{"formula": "a 5-layer stack of MoS2 in AbA BcB CaC AcA BaB stacking", "case": "sites lettered from the bottom, anions in capitals", "xc": "optB86b-vdW", "remark": "not checked against measurements", "lattice parameter fixed to that of the isolated monolayer [Å]": 3.161, "interlayer binding energy Eb per interface [meV/Å²]": 25.26, "potential step ΔV (upper minus lower vacuum) [mV]": -59.4, "out-of-plane polarization P_2D (positive upward) [pC/m]": -0.526}
{"formula": "5-layer stack of BN in Ab Bc Cb Ba Ab stacking", "case": "bottom-up stacking notation, uppercase anions", "xc": "r²SCAN+rVV10", "lattice parameter fixed to that of the isolated monolayer [Å]": 2.498}
{"formula": "three-layer WS2/MoS2/WS2 vdW heterostack with stacking order AbA-BcB-AbA", "case": "anion positions in capital letters, lowest plane first, strained to remove the lattice mismatch", "xc": "optB86b-vdW", "remark": "not checked against measurements", "in-plane lattice parameter a [Å]": 3.166, "interlayer binding energy Eb per interface [meV/Å²]": 25.19, "potential step ΔV (upper minus lower vacuum) [mV]": 0.0, "out-of-plane polarization P_2D (positive upward) [pC/m]": 0.000}
{"formula": "parallel-aligned WS2 bilayer undergoing in-plane interlayer translation from AbA BcB to AbA CaC registry", "case": "at 8 GPa vertical pressure, sites listed from the bottom up, capitals for anions", "xc": "rev-vdW-DF2", "remark": "not checked against measurements", "lattice parameter fixed to that of the isolated monolayer [Å]": 3.170, "change in the vacuum-to-vacuum electric potential difference, top minus bottom [mV]": 297.6, "switchable vertical polarization in 2D (half the absolute difference in areal dipole density between the two states) [pC/m]": 1.317, "monolayer (1L) 2D stiffness C11 [N/m]": 150.3, "monolayer (1L) 2D stiffness C12 [N/m]": 31.2}
{"formula": "5-layer WSe2 with AbA BcB AbA CaC AbA stacking", "case": "bottom-up stacking notation, uppercase anions", "xc": "optB86b-vdW", "remark": "not checked against measurements", "lattice parameter fixed to that of the isolated monolayer [Å]": 3.297, "interlayer binding energy Eb per interface [meV/Å²]": 24.83, "potential step ΔV (upper minus lower vacuum) [mV]": 0.2, "out-of-plane polarization P_2D (positive upward) [pC/m]": 0.002}
{"formula": "ML α-In2Se3", "case": "biaxially strained by +1%, initialized in a polar state and then relaxed, six-coordinate metal layer above the four-coordinate one", "xc": "r²SCAN+rVV10", "remark": "not checked against measurements", "in-plane lattice parameter a [Å]": 4.071, "out-of-plane distance Δz between the two surface atomic planes [Å]": 6.70, "height of the middle anion above the metals' mean [Å]": 0.418, "out-of-plane polarization P_2D (positive upward) [pC/m]": -11.89, "electrostatic potential difference (top vacuum minus bottom vacuum) [V]": -1.343, "mean in-plane 2D stress (positive if tensile) [N/m]": 1.01}
{"formula": "4-layer stack of H-MoTe2 in AbA BcB CbC BaB stacking", "case": "bottom-up stacking notation, uppercase anions", "xc": "r²SCAN+rVV10", "lattice parameter fixed to that of the isolated monolayer [Å]": 3.536}
{"formula": "α-In2Se3-structured Ga2S3 single layer", "case": "relaxed from a polar start, fourfold metal below and sixfold above", "xc": "r²SCAN+rVV10", "in-plane lattice parameter a [Å]": 3.593}
{"formula": "an antiparallel bilayer of HfS2 sliding from AbC AcB to AbC BaC stacking", "case": "at -4% biaxial strain, sites lettered from the bottom, anions in capitals", "xc": "optB86b-vdW", "remark": "not checked against measurements", "lattice parameter fixed to that of the isolated monolayer at the same strain [Å]": 3.468, "change in the vacuum-to-vacuum electric potential difference, top minus bottom [mV]": -165.1, "switchable vertical polarization in 2D (half the absolute difference in areal dipole density between the two states) [pC/m]": 0.731, "monolayer (1L) 2D stiffness C11 [N/m]": 106.6, "monolayer (1L) 2D stiffness C12 [N/m]": 25.8}
{"formula": "bilayer InSe (parallel, AbbA BccB → AbbA CaaC sliding)", "case": "in-plane lattice strained +1% along both axes, site letters run upward, cations lowercase and anions uppercase", "xc": "r²SCAN+rVV10", "remark": "not checked against measurements", "lattice parameter fixed to that of the isolated monolayer at the same strain [Å]": 4.045, "change in the vacuum-to-vacuum electric potential difference, top minus bottom [mV]": -7.0, "switchable vertical polarization in 2D (half the absolute difference in areal dipole density between the two states) [pC/m]": 0.031, "interlayer E_bind [meV/Å²]": 14.73, "activation energy for interlayer sliding [meV per unit cell]": 20.26, "sliding barrier per area ΔE/A [meV/Å²]": 1.430}
{"formula": "trilayer MoSe2–WSe2–WSe2 stacked AbA–BaB–AcA from the bottom up", "case": "anion positions in capital letters, lowest plane first, strained to remove the lattice mismatch", "xc": "LDA", "remark": "not checked against measurements", "in-plane lattice parameter a [Å]": 3.250, "potential step ΔV (upper minus lower vacuum) [mV]": -20.2, "out-of-plane polarization P_2D (positive upward) [pC/m]": -0.179}
{"formula": "stack of α-In2Se3-type Ga2Se3 (fourfold side up), α-In2Se3-type Ga2Se3 (fourfold side down) and α-In2Se3-type Ga2Se3 (fourfold side down) (bottom to top) in AcBbA BcCaB CaAbC stacking", "case": "bottom-up stacking notation, uppercase anions", "xc": "LDA", "remark": "not checked against measurements", "lattice parameter fixed to that of the isolated monolayer [Å]": 3.736}
{"formula": "3-layer stack of MoSi2N4 in AbBcBbA CaAbAaC AcCbCcA stacking", "case": "bottom-up stacking notation, uppercase anions", "xc": "optB86b-vdW", "remark": "not checked against measurements", "lattice parameter fixed to that of the isolated monolayer [Å]": 2.903, "interlayer binding energy Eb per interface [meV/Å²]": 28.12, "potential step ΔV (upper minus lower vacuum) [mV]": -137.2, "out-of-plane polarization P_2D (positive upward) [pC/m]": -1.215}
{"formula": "6-layer MoSe2 nanosheet in an AbA-BcB-CaC-AbA-BcB-CaC arrangement", "case": "bottom-up stacking notation, uppercase anions", "xc": "LDA", "remark": "not checked against measurements", "lattice parameter fixed to that of the isolated monolayer [Å]": 3.244, "potential step ΔV (upper minus lower vacuum) [mV]": -346.9, "out-of-plane polarization P_2D (positive upward) [pC/m]": -3.072}
{"formula": "bilayer of PtSSe (S-Pt-Se from the bottom) on H-MoTe2 sliding from AbA BcA to AbA CaB stacking", "case": "anion positions in capital letters, lowest plane first, strained to remove the lattice mismatch", "xc": "rev-vdW-DF2", "remark": "not checked against measurements", "in-plane lattice parameter a [Å]": 3.573, "change in the vacuum-to-vacuum electric potential difference, top minus bottom [mV]": 190.6, "switchable vertical polarization in 2D (half the absolute difference in areal dipole density between the two states) [pC/m]": 0.844}
{"formula": "an antiparallel bilayer of SnSe2 on HfSe2 sliding from AbC AcB to AbC BaC stacking", "case": "sites lettered from the bottom, anions in capitals, strained to a common lattice", "xc": "r²SCAN+rVV10", "remark": "not checked against measurements", "in-plane lattice parameter a [Å]": 3.781, "biaxial strain ε applied to the HfSe2 layer [%]": 0.87, "biaxial strain ε applied to the SnSe2 layer [%]": -0.91, "change in the vacuum-to-vacuum electric potential difference, top minus bottom [mV]": -85.2, "switchable vertical polarization in 2D (half the absolute difference in areal dipole density between the two states) [pC/m]": 0.377, "interlayer binding energy (in AbC AcB stacking) [meV/Å²]": 16.51}
{"formula": "parallel bilayer of GaSe-type AlTe on InSe sliding from AbbA BccB to AbbA CaaC stacking", "case": "anion positions in capital letters, lowest plane first, strained to remove the lattice mismatch", "xc": "optB86b-vdW", "remark": "not checked against measurements", "in-plane lattice parameter a [Å]": 4.053, "change in the vacuum-to-vacuum electric potential difference, top minus bottom [mV]": 36.1, "switchable vertical polarization in 2D (half the absolute difference in areal dipole density between the two states) [pC/m]": 0.160}
{"formula": "bilayer HfSe2 in antiparallel alignment as it slides from the AbC AcB to the AbC BaC configuration", "case": "in-plane lattice strained +2% along both axes, site letters run upward, cations lowercase and anions uppercase", "xc": "r²SCAN+rVV10", "remark": "not checked against measurements", "lattice parameter fixed to that of the isolated monolayer at the same strain [Å]": 3.823, "change in the vacuum-to-vacuum electric potential difference, top minus bottom [mV]": -93.1, "switchable vertical polarization in 2D (half the absolute difference in areal dipole density between the two states) [pC/m]": 0.412, "interlayer E_bind [meV/Å²]": 15.75, "activation energy for interlayer sliding [meV per unit cell]": 13.50, "sliding barrier per area ΔE/A [meV/Å²]": 1.066}
{"formula": "a 5-layer stack of GaSe in AbbA CaaC AbbA CaaC AbbA stacking", "case": "sites lettered from the bottom, anions in capitals", "xc": "r²SCAN+rVV10", "lattice parameter fixed to that of the isolated monolayer [Å]": 3.751}